Task: estimate the HSE06 result for In3S2 (C2/m).
Answer: calculated least direct gap 1.41 eV

Task: estimate the r²SCAN0 result for La2W3O12 (P-1).
Answer: calculated least direct gap 7.24 eV, density 5.39 g/cm³ and energy above competing phases 50 meV/atom
In the lab, La2W3O12 (C2/c) shows a density of 6570 kg/m³, or 6.57 g/cm³.

Q: What does HSE06 give for LiAl2NbN4 (P21)?
A: The calculated least direct gap is 3.46 eV.

Task: estimate the HSE06 result for PtSnSe (R3).
Answer: calculated least direct gap 1.19 eV

Q: What does HSE06 give for ordered Cs0.5Rb0.5CdBr3 (R32)?
A: The calculated least direct gap is 2.25 eV.

Task: estimate the HSE06 result for WSb6O12 (R-3).
Answer: calculated least direct gap 3.64 eV

Task: estimate the r²SCAN+rVV10 result for Mg5OS4 (R-3m).
Answer: calculated least direct gap 2.68 eV

Task: estimate the HSE06 result for HgZn2Be7Te10 (P-4m2).
Answer: calculated least direct gap 2.27 eV